PW91 run on ZnTe in F-43m finished: computed energy gap = 1.0 eV; vs experimental value: band gap = 2.26 eV (bulk)